Calculated properties

1. monoclinic TiNb4 (100) (No. 12), thickness t = 6.7 Å: WC WF 3.8 eV
2. cubic SrLaCoH6 (110) (No. 216), thickness t = 5.1 Å: DFT-r2SCAN (remark: doubtful) WF 2.9 eV